Calculated properties

Crystal, Space group, Method, Bulk modulus [GPa]
orthorhombic Mg3MoN4 (magnesium molybdenum nitride), Fmm2, DFT-r2SCAN, 129